{"compound": "alpha′-gallium sesquisulfide", "space_group": "Cc, #9", "method": "r²SCAN", "remark": "signs depend on the cell's orientation", "piezoelectric stress coefficient (e11) [C/m²]": 0.16, "piezoelectric stress coefficient (e12) [C/m²]": 0.07, "piezoelectric stress coefficient (e13) [C/m²]": -0.09, "piezoelectric stress coefficient (e15) [C/m²]": 0.09, "piezoelectric stress coefficient (e24) [C/m²]": 0.13, "piezoelectric stress coefficient (e26) [C/m²]": 0.02}
{"compound": "CdAlSbSe", "space_group": "R3m, #160", "method": "r2SCAN+rVV10 and r2SCAN", "remark": "signs depend on the cell's orientation", "piezoelectric stress coefficient (e15) [C/m²]": 0.04, "piezoelectric stress coefficient (e22) [C/m²]": 0.03, "piezoelectric stress coefficient (e31) [C/m²]": -0.08, "piezoelectric stress coefficient (e33) [C/m²]": -0.25}
{"compound": "Mg2SnVO6", "space_group": "P1, #1", "method": "r2SCAN+U and HSE06", "remark": "signs depend on the cell's orientation", "piezoelectric stress coefficient (e21) [C/m²]": -0.69, "piezoelectric stress coefficient (e22) [C/m²]": 0.10, "piezoelectric stress coefficient (e23) [C/m²]": -0.23, "piezoelectric stress coefficient (e24) [C/m²]": 0.40, "piezoelectric stress coefficient (e25) [C/m²]": -0.23, "piezoelectric stress coefficient (e26) [C/m²]": 0.54}
{"compound": "SrCu2GeS4", "space_group": "P3_221, #154", "method": "r²SCAN", "remark": "signs depend on the cell's orientation", "piezoelectric stress coefficient (e11) [C/m²]": 0.08, "piezoelectric stress coefficient (e14) [C/m²]": 0.03}
{"compound": "La6MnGe2S14", "space_group": "P3, #143", "method": "r2SCAN and PBEsol+U", "remark": "signs depend on the cell's orientation", "piezoelectric stress coefficient (e11) [C/m²]": 0.02, "piezoelectric stress coefficient (e14) [C/m²]": -0.02, "piezoelectric stress coefficient (e15) [C/m²]": -0.20, "piezoelectric stress coefficient (e22) [C/m²]": -0.01, "piezoelectric stress coefficient (e31) [C/m²]": -0.44, "piezoelectric stress coefficient (e33) [C/m²]": 0.60}
{"compound": "Y3MnAlS7", "space_group": "P63", "method": "r2SCAN and HSE06", "remark": "signs depend on the cell's orientation", "piezoelectric stress coefficient (e14) [C/m²]": 0.04, "piezoelectric stress coefficient (e15) [C/m²]": 0.00, "piezoelectric stress coefficient (e31) [C/m²]": -0.16, "piezoelectric stress coefficient (e33) [C/m²]": -1.14}
{"compound": "LiBaAs", "space_group": "P-6m2, #187", "method": "r2SCAN+rVV10 and r2SCAN", "remark": "signs depend on the cell's orientation", "piezoelectric stress coefficient (e22) [C/m²]": -0.30}
{"compound": "HgCdTe2", "space_group": "P-4m2, #115", "method": "r2SCAN+rVV10 and r2SCAN", "remark": "signs depend on the cell's orientation", "piezoelectric stress coefficient (e15) [C/m²]": -0.08, "piezoelectric stress coefficient (e31) [C/m²]": -0.08}
{"compound": "Sb2Se2S", "space_group": "R3m, #160", "method": "r2SCAN+rVV10 and r2SCAN", "remark": "signs depend on the cell's orientation", "piezoelectric stress coefficient (e15) [C/m²]": -0.25, "piezoelectric stress coefficient (e22) [C/m²]": 1.67, "piezoelectric stress coefficient (e31) [C/m²]": -0.11, "piezoelectric stress coefficient (e33) [C/m²]": -0.31}
{"compound": "Sr2Cu2TeSF2", "space_group": "P4mm, #99", "method": "r²SCAN", "remark": "signs depend on the cell's orientation", "piezoelectric stress coefficient (e15) [C/m²]": 0.05, "piezoelectric stress coefficient (e31) [C/m²]": 0.06, "piezoelectric stress coefficient (e33) [C/m²]": 0.12}
{"compound": "SrVMoO6", "space_group": "P1, #1", "method": "r2SCAN+U and HSE06", "remark": "signs depend on the cell's orientation", "piezoelectric stress coefficient (e21) [C/m²]": 0.15, "piezoelectric stress coefficient (e22) [C/m²]": 0.15, "piezoelectric stress coefficient (e23) [C/m²]": -0.23, "piezoelectric stress coefficient (e24) [C/m²]": 0.35, "piezoelectric stress coefficient (e25) [C/m²]": 0.30, "piezoelectric stress coefficient (e26) [C/m²]": -0.21}
{"compound": "ScGaMoO6", "space_group": "P4_2nm, #102", "method": "r²SCAN", "remark": "signs depend on the cell's orientation", "piezoelectric stress coefficient (e15) [C/m²]": 1.25, "piezoelectric stress coefficient (e31) [C/m²]": 0.95, "piezoelectric stress coefficient (e33) [C/m²]": 0.49}
{"compound": "Zn2Sn2AsP3", "space_group": "C2", "method": "r²SCAN", "remark": "signs depend on the cell's orientation", "piezoelectric stress coefficient (e34) [C/m²]": 0.02, "piezoelectric stress coefficient (e36) [C/m²]": 0.03}
{"compound": "GeVO4", "space_group": "I4_1md, #109", "method": "r2SCAN+U and HSE06", "remark": "signs depend on the cell's orientation", "piezoelectric stress coefficient (e15) [C/m²]": 0.43, "piezoelectric stress coefficient (e31) [C/m²]": 0.19, "piezoelectric stress coefficient (e33) [C/m²]": -1.50}
{"compound": "Al4Sb3As", "space_group": "P-43m", "method": "r2SCAN+rVV10 and r2SCAN", "remark": "signs depend on the cell's orientation", "piezoelectric stress coefficient (e14) [C/m²]": 0.09}
{"compound": "chalcopyrite zinc tin nitride", "method": "r²SCAN", "remark": "signs depend on the cell's orientation", "piezoelectric stress coefficient (e14) [C/m²]": 0.47, "piezoelectric stress coefficient (e36) [C/m²]": 0.53}
{"compound": "Na6PbO5", "space_group": "I4mm, #107", "method": "r²SCAN", "remark": "signs depend on the cell's orientation", "piezoelectric stress coefficient (e15) [C/m²]": -0.01, "piezoelectric stress coefficient (e31) [C/m²]": -0.06, "piezoelectric stress coefficient (e33) [C/m²]": -0.47}
{"compound": "BaCuFeF7", "space_group": "Cc", "method": "r2SCAN+U and HSE06", "remark": "signs depend on the cell's orientation", "piezoelectric stress coefficient (e31) [C/m²]": 0.06, "piezoelectric stress coefficient (e32) [C/m²]": 0.03, "piezoelectric stress coefficient (e33) [C/m²]": -0.31, "piezoelectric stress coefficient (e35) [C/m²]": 0.02}
{"compound": "Cu2HgSiSe3S", "space_group": "Cm, #8", "method": "r²SCAN", "remark": "signs depend on the cell's orientation", "piezoelectric stress coefficient (e11) [C/m²]": 0.18, "piezoelectric stress coefficient (e12) [C/m²]": 0.03, "piezoelectric stress coefficient (e13) [C/m²]": 0.05, "piezoelectric stress coefficient (e15) [C/m²]": -0.50, "piezoelectric stress coefficient (e24) [C/m²]": 0.40, "piezoelectric stress coefficient (e26) [C/m²]": -0.01}
{"compound": "Hg2BeTe3", "space_group": "Cmc2_1, #36", "method": "r2SCAN+rVV10 and r2SCAN", "remark": "signs depend on the cell's orientation", "piezoelectric stress coefficient (e15) [C/m²]": -0.13, "piezoelectric stress coefficient (e24) [C/m²]": -0.14, "piezoelectric stress coefficient (e31) [C/m²]": -0.05, "piezoelectric stress coefficient (e32) [C/m²]": -0.10, "piezoelectric stress coefficient (e33) [C/m²]": 0.02}
{"compound": "ZnO (zinc(II) oxide)", "space_group": "P6_3mc, #186", "method": "r²SCAN", "remark": "signs depend on the cell's orientation", "piezoelectric stress coefficient (e15) [C/m²]": -0.50, "piezoelectric stress coefficient (e31) [C/m²]": -0.53, "piezoelectric stress coefficient (e33) [C/m²]": 1.06}
{"compound": "Cs2CdV2O6Cl2", "space_group": "Cm, #8", "method": "r²SCAN", "remark": "signs depend on the cell's orientation", "piezoelectric stress coefficient (e31) [C/m²]": 0.35, "piezoelectric stress coefficient (e32) [C/m²]": 0.18, "piezoelectric stress coefficient (e33) [C/m²]": 0.66, "piezoelectric stress coefficient (e35) [C/m²]": -0.05}
{"compound": "AuAl5Te8", "space_group": "P-42m, #111", "method": "r2SCAN+rVV10 and r2SCAN", "remark": "signs depend on the cell's orientation", "piezoelectric stress coefficient (e14) [C/m²]": -0.07, "piezoelectric stress coefficient (e36) [C/m²]": -0.14}
{"compound": "FeSi4As4", "space_group": "P1", "method": "r²SCAN", "remark": "signs depend on the cell's orientation", "piezoelectric stress coefficient (e11) [C/m²]": 0.18, "piezoelectric stress coefficient (e12) [C/m²]": 0.04, "piezoelectric stress coefficient (e13) [C/m²]": -0.13, "piezoelectric stress coefficient (e14) [C/m²]": 0.02, "piezoelectric stress coefficient (e15) [C/m²]": 0.04, "piezoelectric stress coefficient (e16) [C/m²]": -0.02}
{"compound": "AgCrP2Se6", "space_group": "C2, #5", "method": "r2SCAN+rVV10 and PBEsol+U", "remark": "signs depend on the cell's orientation", "piezoelectric stress coefficient (e34) [C/m²]": 0.02, "piezoelectric stress coefficient (e36) [C/m²]": 0.00}
{"compound": "SrLa2HfO6", "space_group": "R3, #146", "method": "r²SCAN", "remark": "signs depend on the cell's orientation", "piezoelectric stress coefficient (e11) [C/m²]": -0.28, "piezoelectric stress coefficient (e14) [C/m²]": -0.03, "piezoelectric stress coefficient (e15) [C/m²]": -0.38, "piezoelectric stress coefficient (e22) [C/m²]": -0.10, "piezoelectric stress coefficient (e31) [C/m²]": -0.58, "piezoelectric stress coefficient (e33) [C/m²]": -1.30}
{"compound": "LiGaRh4O8", "space_group": "F-43m, #216", "method": "r²SCAN", "remark": "signs depend on the cell's orientation", "piezoelectric stress coefficient (e14) [C/m²]": -0.04}
{"compound": "half-Heusler HfPdSn", "method": "r²SCAN", "remark": "signs depend on the cell's orientation", "piezoelectric stress coefficient (e14) [C/m²]": 0.13}
{"compound": "Zn3BeO4", "space_group": "I-42m, #121", "method": "r²SCAN", "remark": "signs depend on the cell's orientation", "piezoelectric stress coefficient (e14) [C/m²]": -0.75, "piezoelectric stress coefficient (e36) [C/m²]": -0.69}
{"compound": "TlSbP2Se6", "space_group": "P2_1, #4", "method": "r2SCAN+rVV10 and r2SCAN", "remark": "signs depend on the cell's orientation", "piezoelectric stress coefficient (e14) [C/m²]": 0.12, "piezoelectric stress coefficient (e16) [C/m²]": -0.18, "piezoelectric stress coefficient (e21) [C/m²]": -0.24, "piezoelectric stress coefficient (e22) [C/m²]": -0.40, "piezoelectric stress coefficient (e23) [C/m²]": -0.17, "piezoelectric stress coefficient (e25) [C/m²]": 0.06}
{"compound": "Ba3SrSi8O8N8", "space_group": "P1", "method": "r²SCAN", "remark": "signs depend on the cell's orientation", "piezoelectric stress coefficient (e11) [C/m²]": -0.32, "piezoelectric stress coefficient (e12) [C/m²]": -0.23, "piezoelectric stress coefficient (e13) [C/m²]": 0.02, "piezoelectric stress coefficient (e14) [C/m²]": 0.04, "piezoelectric stress coefficient (e15) [C/m²]": -0.36, "piezoelectric stress coefficient (e16) [C/m²]": 0.10}
{"compound": "melilite-type Sr2ZnGe2OS6", "method": "r²SCAN", "remark": "signs depend on the cell's orientation", "piezoelectric stress coefficient (e14) [C/m²]": -0.17, "piezoelectric stress coefficient (e36) [C/m²]": -0.11}